Simulation summary

amorphous Ta2O5 surface with an OH density of 4.7 nm⁻², reaction O-[C3H9Si]* + MoO2Cl2 → O-MoOCl2(O[C3H9Si])* at a full inhibitor layer of (dimethylamino)trimethylsilane (bound by SiMe3(NMe2) + H* → SiC3H9* + C2H7N; 3.9 per nm²), less one molecule per cell,, 1.27 nm² surface unit cell, gas-phase pressure of 10 Pa by transition-state theory on optB88-vdW//r2SCAN+rVV10 (remark: not checked against measurements; one patch of a glass that a learned potential made; the slab has a lower form; with estimated vibrations) => log10[k(400 °C)/s⁻¹] for the adsorbed precursor state reacting -1.4
ZrO2:Ge (polar orthorhombic, Pca2_1) with Ge on 3.12% of cation sites and 3.12% of O sites vacant, the vacancies uncompensated, zero stress, single Zr31GeO62 SQS, single domain, axis 1 ∥ long axis, axis 3 ∥ P (fluorite reference) by r2SCAN+rVV10 => clamped-ion piezoelectric coefficient e33 0.65 C/m2, ion-relaxation contribution to e33 -2.31 C/m2, C33 (clamped-ion) 406 GPa
CF4 adsorbed on bare MgO(100), coverage 0.71 per nm², intact by RPBE-D3//r2SCAN+rVV10 (remark: not checked against measurements) => adsorption energy E_ads (negative = exothermic) -0.14 eV
W(110), with half a layer of O in threefold hollows (2×1), band of the antisymmetric W-O stretch of O bonded to three W (the higher in wavenumber of 2 such; 8 modes per cell), simulation cell of 1.1 nm² by rev-vdW-DF2 => mean length of the bonds involved in the stretch 2.065 angstrom
reaction Mo(CH2CHCH2)Cp(CO)2* + O* → Mo(CH2CHCH)Cp(CO)2* + OH* on Mo(110) by rev-vdW-DF2 => transition-state C–H bond length for the bond being broken 1.45 angstrom, H-O separation at the saddle point for the nascent bond 1.28 angstrom, TS imaginary mode frequency with a frozen slab (absolute value) 1443 cm-1, net atomic Bader charges summed over the adsorbate in the transition state -3.50 e, ΔZPE‡ (forward) -0.11 eV
Ru(0001) (clean surface), reaction AlMe3 → C3H8Al* + H* (by C-H scission; AlMe3 = trimethylaluminium) at a full inhibitor layer of butanethiol (bound by BuSH → C4H9S* + ½ H2; 5.7 per nm²), less one molecule per cell,, supercell area of 1.57 nm² by optB88-vdW//r2SCAN+rVV10 (remark: not checked against measurements; from a constrained structure, not a true saddle; the top may be a constrained point on the way into the layer) => apparent barrier (transition state vs. separated reactants) -0.17 eV, ΔE_TS, inhibited minus uninhibited surface, each at its best site 0.93 eV
hcp Ru(0001) / L12 Al3Zr(111) junction, bottom-to-top order, 13:3 surface-cell match, maximum strain 1.3%, 16° twist between close-packed rows of successive crystals by GGA-PBEsol (remark: the same calculation in r2SCAN missed its lab check; an idealized interface) => work of adhesion of Al3Zr on Ru 3.97 J/m^2
interstitial F in non-crystalline InGaZnO4, charge state -1, F⁻ ion bound to In (2.08 Å) and In (2.15 Å) by r²SCAN (remark: a learned potential made the glass) => highest harmonic vibrational frequency of the defect atoms (host fixed) 479 cm-1, Bader charge on that F atom -0.79 e
BN in F-43m, C on N's site, in its lowest form at each charge by HSE (remark: not checked against measurements) => lowest principal elastic dipole moment at charge 0 (positive sign: defect expands the lattice) 3.1 eV, intermediate eigenvalue of the elastic dipole tensor in charge state 0 (positive for lattice expansion) 6.7 eV, elastic dipole tensor, max. principal value (q = 0, > 0 for expansion) 6.7 eV
In3Te4 in R-3m, relaxed using the r2SCAN functional by PBEsol + Boltzmann transport with a constant relaxation time (remark: the same calculation in r2SCAN missed its lab check on Hall coefficients for a constant mean free path; without dispersion, so weakly bound layers or chains may lie too far apart; so anisotropic that a polycrystal's value can lie far from the mean) => ordinary R_H (B ∥ a, B → 0, 295 K) -24.5 ×10⁻¹⁰ m³/C, weak-field ordinary Hall constant at 295 K for a c-axis field (positive if hole-like) -13.8 ×10⁻¹⁰ m³/C, orientationally averaged weak-field ordinary Hall coefficient at 295 K -20.9 ×10⁻¹⁰ m³/C
unsupported 7-cation-layer Hf0.5Zr0.5O2 (001) slab cleaved from the monoclinic P21/c phase, bare, with alternating planes of hafnium and zirconium by r2SCAN+rVV10 (remark: not checked against measurements) => CN_eff (cation layer 1 from the higher-E_vac side) 4.9, CN_eff (cation layer 2 from the higher-E_vac side) 6.4, CN_eff (cation layer 3 from the higher-E_vac side) 6.6, CN_eff (cation layer 4 from the higher-E_vac side) 6.6, CN_eff (cation layer 5 from the higher-E_vac side) 6.6, CN_eff (cation layer 6 from the higher-E_vac side) 6.3
otherwise hydrogen-covered 4H-SiC(0001), reaction BH3(g) → BH2* + H* (dissociative adsorption) at two neighbouring top atoms (bare Si and bare Si), surface supercell of 0.98 nm² by r2SCAN+rVV10 (remark: this method missed its lab check on barriers; a spin crossing wasn't calculated; no saddle was found) => activation energy relative to the initial point of the path 0.00 eV
technetium–barium neutral-atom pair in isolation, lowest-energy state found, ratio of the interatomic potential to the unscreened nuclear repulsion by scalar-relativistic r2SCAN (remark: not checked against measurements) => interatomic screening function at 0.8 Å separation 0.0151, interatomic screening function at 0.9 Å separation 0.0108, interatomic screening function at 1 Å separation 0.00767
gaseous SnMe(OH)3, name: trihydroxo(methyl)tin by binary-encounter-Bethe (BEB) theory on Hartree-Fock orbitals with an ωB97M-V threshold (remark: not checked against measurements) => total ionisation cross section σ_ion for 12 eV electrons 0.111 Å², total ionisation cross section σ_ion for 15 eV electrons 0.714 Å², total ionisation cross section σ_ion for 20 eV electrons 2.89 Å², total ionisation cross section σ_ion for 30 eV electrons 6.55 Å², total ionisation cross section σ_ion for 50 eV electrons 9.91 Å², total ionisation cross section σ_ion for 70 eV electrons 10.9 Å²
water-mediated Ge–F bond cleavage in aqueous [GeF4–F]⁻, neat H₂O, associative path, 3 added explicit H₂O by ωB97M-V/C-PCM//B3LYP-D4 (remark: this method missed its lab check; the change with temperature is unreliable) => base-10 logarithm of the per-bond Eyring rate (s⁻¹) in neat water at 80 °C 4.2, base-10 logarithm of the per-bond Eyring rate (s⁻¹) in neat water at 160 °C 5.7
the gas-phase reaction HfCl3(OEt) → HfCl3(OH) + C2H4 by ωB97M-V//PBE0-D3(BJ) (remark: not checked against measurements) => reaction enthalpy ΔH_r at T = 298 K 69.2 kJ/mol, ΔG_rxn at 298 K and 1 bar 23 kJ/mol, ΔG_rxn at 500 K and 1 bar -12 kJ/mol, ΔG_rxn at 700 K and 1 bar -48 kJ/mol
fluorinated monoclinic ZrO2(-111), with 18.0 F per nm², etch step *ZrF4 + HF(g) → *ZrF4-F + H (on 1 O) (HF splitting its H-F bond), at a site with one Zr that starts bonded to O at 1.97, O at 1.99, O at 2.24, F at 2.02, F at 2.07, F at 2.16 and F at 2.36 Å, 1.33 nm² cell by r2SCAN+rVV10 (remark: the surface is metastable, as it has a lower form; charges from the smooth valence density) => total Bader charge of the gas-derived atoms at the transition state 0.01 e
interstitial O in a stack with an a-Al2O3 dielectric, TiN(001) top and bottom electrodes and 5.2 extra O per nm², distance to the outermost electrode plane 2.1 Å, interface 2, sheet density 8.6×10¹³ cm⁻² by HSE (remark: one site in one model; the defect moves or rebonds away from this site; includes another atom's leaving its site; includes a wider rearrangement of the stack; not checked against measurements) => defect formation energy, E_F set by the metal electrode, μ from the total energy of the O2 molecule -1.72 eV
rutile TiO2/GeO2 (001) superlattice, 3 and 1 cation planes in turn, stress-free, space group Amm2 by DD-PBE0 on r2SCAN+rVV10 geometries (remark: not checked against measurements) => computed band-gap energy 3.00 eV
Cl_O defect in a-In-Ga-Zn-O with a cation ratio of In:Ga:Zn = 3:2:1, n-type limit (E_F at the CBM), chemical potentials set by ½Cl2 and ½O2, original first shell of the O site: Zn at 2.01 Å, In at 2.04 and 2.10 Å by HSE06 (relaxed in HSE06) (remark: a learned potential made the glass; not checked against measurements; one site in one model; the ion has left its site, so it's more like an interstitial near a neutral vacancy) => defect formation energy E^f[X^q] for q = -1 2.27 eV
SiCl4 on α-quartz SiO2(0001) with 9.7 F per nm², molecular adsorption, coverage 0.70 nm⁻² by HSE06-D3//r2SCAN+rVV10 (remark: not checked against measurements) => adsorption energy E_ads (negative = exothermic) -0.34 eV
gas-phase dissociative ionization e⁻ + GeHMe → GeMe⁺ + H + 2 e⁻ by ωB97M-V//ωB97X-D3(BJ) (remark: not checked against measurements) => thermochemical threshold at 0 K 9.78 eV
O vacancy with 2 added F near the a-SiO2/a-InGaZnO4 interface (model 2), z = 1.3 Å into amorphous InGaZnO4, with z = 0 at interface 2 by HSE (remark: one site in one model; a lower structure may be missing; not checked against measurements) => energy required to remove 2 F as free atoms, with E_F at the VBM of amorphous InGaZnO4 4.01 eV, total binding energy with respect to 2 isolated F atoms (positive = stable), Fermi level at the middle of the a-InGaZnO4 band gap 6.64 eV, binding energy of 2 F relative to free atoms (positive = bound), with the Fermi level at the conduction band minimum of amorphous InGaZnO4 9.26 eV
N on O's site in amorphous In-Ga-Zn oxide (In:Ga:Zn = 2:3:1), at an O site originally bonded to Ga at 1.84 Å, Ga at 1.87 Å, In at 2.07 Å by DD-PBE0 (remark: a learned potential made the glass; not checked against measurements, and a related check on crystals missed; a single hole may be bound too weakly; one site in one model) => effective correlation energy U_eff 0.65 eV